crystal	case	theory	remark	result
α-cristobalite SiO2(101) slab with 4.9 single Si–OH groups per square nanometer of surface	reaction Al-O-H* + TiCl4 → Al-O-TiCl3* + HCl (next cycle's ligand exchange; following O-H* + AlMe3 → O-AlMe2* + CH4 and then O-AlMe2* + H2O → O-AlMe(OH)* + CH4 and then O-AlMe(OH)* + H2O → O-Al(OH)2* + CH4; the grafted Al is bonded to one O and one OH of the surface), simulation box cross-sectional area: 1.63 nm2	transition-state theory on HSE06-D3(BJ)//r2SCAN+rVV10	r2SCAN+rVV10 missed its lab check on barriers; the starting surface has a lower form	log10 of the rate of crossing the barrier in s⁻¹ (from the gas at 1 Torr, per free site, 400 °C) 4.5; log10 of the rate constant of crossing the barrier in s⁻¹ (from the adsorbed state, 100 °C) 5.1; log10 of the rate constant of crossing the barrier in s⁻¹ (from the adsorbed state, 200 °C) 6.8; log10 of the rate constant of crossing the barrier in s⁻¹ (from the adsorbed state, 300 °C) 8.0; log10 of the rate constant of crossing the barrier in s⁻¹ (from the adsorbed state, 400 °C) 8.8
Cl-terminated Ge(110)	reaction SiH4(g) + Cl* → SiH3* + HCl(g) (exchange with a surface group; the two bonds swap partners) at a surface Ge atom, slab model with a 1.36 nm² lateral cell	transition-state theory on r2SCAN+rVV10	not checked against measurements; includes the strain of a crowded layer	log10 of the rate of crossing the barrier in s⁻¹ (from the gas at 1 Torr, per free site, 300 °C) -18.4; log10 of the rate of crossing the barrier in s⁻¹ (from the gas at 1 Torr, per free site, 400 °C) -15.3; log10 of the rate of crossing the barrier in s⁻¹ (from the gas at 1 Torr, per free site, 500 °C) -12.9; log10 of the rate constant of crossing the barrier in s⁻¹ (from the adsorbed state, 300 °C) -11.8
Si(100)-(2×1), with one H on each dimer atom	reaction Si-H* + AlMe2Cl → Si-Me* + AlHMeCl (ligand's swap with surface hydrogen), 1.18 nm² cell	transition-state theory on RPBE//r2SCAN+rVV10	not checked against measurements	log10 of the rate of crossing the barrier in s⁻¹ (from the gas at 1 Torr, per free site, 100 °C) -21.1; log10 of the rate of crossing the barrier in s⁻¹ (from the gas at 1 Torr, per free site, 200 °C) -16.7; log10 of the rate of crossing the barrier in s⁻¹ (from the gas at 1 Torr, per free site, 300 °C) -13.8; log10 of the rate of crossing the barrier in s⁻¹ (from the gas at 1 Torr, per free site, 400 °C) -11.8
β-Si3N4(0001) terminated with 6.0 NH2 and 6.0 NH groups per nm²	reaction N-Ti(NMe2)3* + N2H4 → N-Ti(NMe2)2(NHNH2)* + HNMe2 (co-reactant's ligand exchange; following N-H* + Ti(NMe2)4 → N-Ti(NMe2)3* + HNMe2; the grafted Ti is bonded to one NH of the surface), simulation box cross-sectional area: 1.50 nm2	transition-state theory on rev-vdW-DF2//r2SCAN+rVV10	r2SCAN+rVV10 missed its lab check on barriers	log10 of the rate of crossing the barrier in s⁻¹ (from the gas at 1 Torr, per free site, 100 °C) -1.6; log10 of the rate of crossing the barrier in s⁻¹ (from the gas at 1 Torr, per free site, 200 °C) -0.9; log10 of the rate of crossing the barrier in s⁻¹ (from the gas at 1 Torr, per free site, 300 °C) -0.4; log10 of the rate of crossing the barrier in s⁻¹ (from the gas at 1 Torr, per free site, 400 °C) 0.0; log10 of the rate constant of crossing the barrier in s⁻¹ (from the adsorbed state, 100 °C) 2.5; log10 of the rate constant of crossing the barrier in s⁻¹ (from the adsorbed state, 200 °C) 4.8